At the Boltzmann equation in r²SCAN, with Ag's mass set to 6.9 level, chalcopyrite AgAlTe2 (temperature: 300, mass of: Ag, mass: 6.9) shows a wave-like tunneling fraction of the lattice thermal conductivity at 300 K from the Boltzmann transport equation in r2SCAN with the mass of one element altered of 2.42 %, a four-phonon contribution to the total scattering rate of heat-carrying phonons at 300 K with one element's mass modified (BTE, r2SCAN) of 18.1 %, a phonon MFP at 50% κL accumulation at 300 K from the r2SCAN BTE with the atomic mass of one element modified of 60.2 nm, an a-axis lattice thermal conductivity κ_lat at 300 K with mass substitution on one element (r2SCAN, phonon BTE) of 4.34 W m-1 K-1, a b-axis lattice thermal conductivity at 300 K (BTE, r2SCAN) with the atomic mass of one element changed of 4.34 W m-1 K-1 and a c-axis lattice thermal conductivity at 300 K from the Boltzmann transport equation in r2SCAN with the atomic mass of one element altered of 4.03 W m-1 K-1. According to r2SCAN meta-GGA, the RhCu4(101) surface (space group I4/m) has a surface formation energy of 1.94 J/m2. At the r2SCAN meta-GGA level, Ti3O4 (space group I4/mmm) (wavelength: 633, thickness: 10) shows an absolute reflectance anisotropy between polarizations at 633 nm of 12 points. According to HSE06 hybrid DFT, Cu2GeTe2Se (space group Cmc21) has a calculated direct band gap of 0.55 eV. According to r2SCAN meta-GGA, CeNiGa (space group P-62m) has a magnetic moment of 0.00 μB per atom. At the r2SCAN meta-GGA level, CdBe3Se4 (space group R3m) shows a r2SCAN Boltzmann-transport lattice thermal conductivity κl along the best-conducting direction at 300 K of 13.58 W m-1 K-1 and a relative increase in r²SCAN κ_lat at T = 300 K on removing phonon-isotope scattering of 9.8 %. According to r²SCAN+rVV10, RhAuBi4 (space group P21/c) has an atomic volume of 25.9 Å³ per atom. According to r2SCAN meta-GGA, the Li3ZnAl2(103) surface (space group I41/amd) has a WF of 2.96 eV. According to r²SCAN+rVV10, Mg6GaGe2 (space group Immm) has a density of 3.07 g/cm3, a formation energy with respect to competing phases of 34 meV atom⁻¹, a cohesive energy of the solid of 2.70 eV atom⁻¹ and a DOS(EF) of 0.25 per eV per atom. At the r²SCANh level, Ba7W4O19 (space group C2/m) shows a calculated direct band gap of 4.17 eV, a calculated band gap including spin-orbit coupling of 4.05 eV, a density of 7.49 g/cm3 and a formation energy with respect to competing phases of -8 meV atom⁻¹. According to r2SCAN meta-GGA, CaPb2UO6 (space group P21/c) has a magnetic moment of 0.00 μB per atom. At the HSE06 hybrid DFT level, NiTeO4 (space group P21/c) shows a calculated direct band gap of 2.58 eV. At the r2SCAN meta-GGA level, CuGeAsSe (space group Pmn21) (temperature: 300) (remark: without scattering by electrons) shows a r2SCAN Boltzmann-transport lattice thermal conductivity κl along the best-conducting direction at 300 K of 11.37 W m-1 K-1, a mean κ_lat at 300 K with no phonon–isotope scattering (r2SCAN phonon BTE) of 9.93 W m-1 K-1, a lattice thermal conductivity along the a axis at 300 K from the Boltzmann transport equation with r2SCAN of 11.37 W m-1 K-1, a b-axis lattice thermal conductivity at 300 K from the Boltzmann transport equation with r2SCAN of 8.83 W m-1 K-1 and a κph ∥ c (300 K, BTE, r2SCAN) of 9.15 W m-1 K-1. According to r²SCAN+rVV10, SbS2 (space group P21) has a lattice thermal conductivity along the a axis at 300 K from the Boltzmann transport equation with r2SCAN of 1.18 W m-1 K-1, a b-axis lattice thermal conductivity at 300 K from the Boltzmann transport equation with r2SCAN of 0.99 W m-1 K-1, a κph ∥ c (300 K, BTE, r2SCAN) of 1.86 W m-1 K-1, a Λ50 at 300 K (phonon BTE, r2SCAN) of 28.7 nm, a mean κ_lat at 300 K with no phonon–isotope scattering (r2SCAN phonon BTE) of 1.34 W m-1 K-1 and a four-phonon scattering fraction for heat-carrying modes at 300 K from the Boltzmann transport equation with r2SCAN of 8.0 %. According to r2SCAN meta-GGA, H-type La2Si2O7 (space group P-1) has a modulus of rigidity (G) of 46 GPa and a modulus of elasticity of 117 GPa. According to r²SCAN+U, LiNiVO4 (space group P4322) has a modulus of rigidity (G) of 73 GPa and a modulus of elasticity of 185 GPa. According to Meep, on r²SCAN with the gap of HSE06, La2ZnRhO6 (space group P21/c) has a wire-grid polarizer extinction ratio at 248 nm of 16.4 dB and a wire-grid polarizer transmittance at 248 nm of 55 %. According to r2SCAN meta-GGA, Ni4P3S5 (space group R3) (remark: the magnetic order is undecided) has a largest site-resolved magnetic moment of 0.81 μB, a μ0M of 0.07 T, a modulus of the electron spin polarization P(EF) of 28 % and a ferromagnetic stabilization energy relative to the lowest competing magnetic order of -28 meV per magnetic atom. According to Boltzmann equation in r²SCAN, with Bi's mass set to 118.7, antiperovskite Ca3BiN (space group Pm-3m) (temperature: 300, grain: 50, mass of: Bi, mass: 118.7) has a wave-like tunneling fraction of the lattice thermal conductivity at 300 K from the Boltzmann transport equation in r2SCAN with the mass of one element altered of 4.75 %, a four-phonon contribution to the total scattering rate of heat-carrying phonons at 300 K with one element's mass modified (BTE, r2SCAN) of 11.0 %, a phonon MFP at 50% κL accumulation at 300 K from the r2SCAN BTE with the atomic mass of one element modified of 15.2 nm, an a-axis lattice thermal conductivity κ_lat at 300 K with mass substitution on one element (r2SCAN, phonon BTE) of 6.87 W m-1 K-1, a b-axis lattice thermal conductivity at 300 K (BTE, r2SCAN) with the atomic mass of one element changed of 6.87 W m-1 K-1 and a c-axis lattice thermal conductivity at 300 K from the Boltzmann transport equation in r2SCAN with the atomic mass of one element altered of 6.87 W m-1 K-1. According to Boltzmann equation in r²SCAN, DyMoO4Br (space group P-1) has a proportion of κL due to wave-like phonon tunnelling at 300 K (Boltzmann equation, r2SCAN) of 35.89 %, a lattice thermal conductivity anisotropy ratio κ_max/κ_min at 300 K (BTE, r2SCAN) of 1.47, a smallest principal value of the lattice thermal conductivity tensor at 300 K from the Boltzmann transport equation with r²SCAN of 0.78 W m-1 K-1, an average frequency-normalised phonon broadening at 300 K at the r2SCAN level of 4.6 % and a r2SCAN direction-averaged lattice thermal conductivity κL at 300 K of 0.934 W m-1 K-1. At the PBEsol, with independent particles level, ordered Hf0.75Zr0.25C (space group Pm-3m) (gap: HSE06, wavelength: 248, period: 100, width: 30, height: 150) shows a film RI at 248 nm of 2.52 and a film extinction coefficient at 248 nm of 1.92. According to r²SCAN+DMFT at 600 K with a fixed double counting, paramagnetic, with an assumed rate for phonons, MnFe5Al6 (space group C2/m) (double counting: fixed, bands: r2scan, kelvin: 600) (remark: with mostly assumed scattering) has a ρ_DMFT(600 K) of 61 μΩ·cm and a S(600 K) from paramagnetic DMFT of 4 μV K⁻¹. According to HSE06 hybrid DFT, sulvanite Cu3VS4 (space group P-43m) (temperature: 300) has a c-axis lattice thermal conductivity at 300 K from the Boltzmann transport equation with HSE06 of 7.73 W m-1 K-1. According to DD-r²SCANH with spin-orbit coupling, Rb2Sb4S7 (space group P21/c) has a calculated band gap Eg of 2.07 eV. At the r²SCAN with the gap of HSE06, with independent particles level, MgAl2O4 spinel shows a largest principal static electronic refractive index n(0) of 1.67 and an effective single-oscillator energy of 14.0 eV. At the Boltzmann equation in r²SCAN+rVV10 level, SiTe (space group Cmc21) (remark: relaxed again to a volume 8% larger than its try's) shows a proportion of κL due to wave-like phonon tunnelling at 300 K (Boltzmann equation, r2SCAN) of 0.25 %, a lattice thermal conductivity anisotropy ratio κ_max/κ_min at 300 K (BTE, r2SCAN) of 8.82, a lattice thermal conductivity along the least conductive direction at 300 K (dispersion-corrected r2SCAN) of 1.57 W m-1 K-1, a r2SCAN+vdW average phonon linewidth-to-frequency ratio at 300 K of 0.8 % and a κl,avg (300 K, phonon BTE, r2SCAN) of 9.55 W m-1 K-1. According to r²SCAN+rVV10, Ca2WO5 (space group P21/c) has a B0 of 128 GPa. According to DD-r²SCANH, MgSc2O4 (space group Fd-3m) has an Eg^dir − Eg (DD-r2SCANH) of 0.00 eV. According to DFT (PBEsol), Ti2CuSb3 (space group P-4m2) has a calculated band gap Eg of 0.00 eV. At the r²SCAN+rVV10 level, the (10-11) surface of Ga3O3(AsO4) (space group R3m) (remark: may be polar) shows a surface formation energy of 1.57 J/m2. At the r2SCAN meta-GGA level, Ca11(CN2)2N6 (space group P42/mnm) shows a B0 of 76 GPa. At the HSEsol, of the electrons alone, at long wavelengths level, Rb2AgTaS4 (space group Fddd) shows a birefringence Δn of 0.254 and a refractive index (RI) of 1.932.